{"compound": "AuSbS2", "space_group": "P4mm", "method": "LDA (VWN)", "mean Fermi velocity [10⁵ m/s]": 9.599}
{"compound": "CuAgCo", "space_group": "No. 44", "method": "DFT (LDA)", "mean Fermi velocity [10⁵ m/s]": 2.216, "spin polarisation near the Fermi level [%]": -76.85, "largest spin moment on one atom [μB]": 1.587}
{"compound": "WTiN2", "space_group": "No. 187", "system": "+2% biaxial strain in the (0001) plane", "method": "PBEsol+SOC", "mean Fermi velocity [10⁵ m/s]": 2.798}
{"compound": "Ag3Pd", "space_group": "No. 65", "method": "DFT-r2SCAN", "remark": "doubtful", "mean Fermi velocity [10⁵ m/s]": 9.455}
{"compound": "AgZn", "space_group": "R-3m", "method": "DFT (LDA)", "remark": "doubtful", "mean Fermi velocity [10⁵ m/s]": 11.90}
{"compound": "PbMg", "space_group": "No. 51", "system": "+1.5% biaxial strain in the (001) plane", "method": "DFT-PBE", "mean Fermi velocity [10⁵ m/s]": 11.01, "mean in-plane stress, positive in tension [GPa]": 0.781}
{"compound": "Al3Ag", "space_group": "No. 123", "method": "PW91", "remark": "doubtful", "mean Fermi velocity [10⁵ m/s]": 9.181}
{"compound": "rock-salt zirconium(III) nitride", "space_group": "No. 225", "method": "LDA (VWN)", "remark": "doubtful", "mean Fermi velocity [10⁵ m/s]": 10.35}
{"compound": "TiZrGe2", "space_group": "No. 166", "system": "+1.6% uniaxial strain along [0001], other dimensions held", "method": "DFT-PBE", "remark": "doubtful", "mean Fermi velocity [10⁵ m/s]": 3.690}
{"compound": "LiMoTa2", "space_group": "No. 225", "method": "DFT-PBE", "remark": "doubtful", "mean Fermi velocity [10⁵ m/s]": 3.672}
{"compound": "NbTaAsP", "space_group": "No. 44", "system": "+0.75% biaxial strain in the (001) plane", "method": "vdW-DF", "mean Fermi velocity [10⁵ m/s]": 3.410}
{"compound": "Ag2CuSn", "space_group": "I-4m2", "method": "r²SCAN+D3(BJ)", "remark": "doubtful", "mean Fermi velocity [10⁵ m/s]": 9.701}
{"compound": "ZnAg3", "space_group": "No. 221", "system": "on the lattice of Hg3Zn", "method": "PW91", "remark": "doubtful", "mean Fermi velocity [10⁵ m/s]": 9.926}
{"compound": "AgNi", "space_group": "No. 166", "method": "RPBE", "mean Fermi velocity [10⁵ m/s]": 3.248, "largest spin moment on one atom [μB]": 0.288}
{"compound": "BeCo2Ti", "space_group": "No. 225", "system": "+0.75% biaxial strain in the (110) plane", "method": "DFT-PBEsol", "mean Fermi velocity [10⁵ m/s]": 3.284, "energy relative to the unstrained cell [meV/atom]": 1.267, "mean in-plane stress, positive in tension [GPa]": 2.867}
{"compound": "TiHfN2", "space_group": "No. 187", "method": "DFT-PBEsol", "remark": "doubtful", "mean Fermi velocity [10⁵ m/s]": 4.429}